HSE gives monoclinic Ba2 Cl2 O2 Zn1 (C2/m, #12) an energy of formation of -2.40 eV/atom.